Compound & Space group & Functional & Remark & Result \\
\hline
AsFSrZn & P4/nmm & DFT (r2SCAN) & - & crystal density 5.35 g/cc; energy relative to competing phases -18 meV per atom; atomisation energy per atom 3.87 eV per atom \\
calcite-type indium(III) borate & - & DFT (r2SCAN) & - & calculated minimum vertical gap between the valence and conduction bands 4.04 eV \\
Tc2ZnZr3 & P4/mmm & the RPA on formation and cohesion (on r2SCAN's orbitals) & from hcp Zr & ΔE_f^RPA -0.38 eV per atom \\
MgO12P3Ti2 & R-3c & hybrid DFT (HSE06) & the magnetic order is undecided & net magnetization 0.06 μB/atom \\